DFT results

r²SCAN run on Y2ScAlN4 in C2/m, (010) surface, 8.1 Å film finished: E_vac − E_VBM = 3.09 eV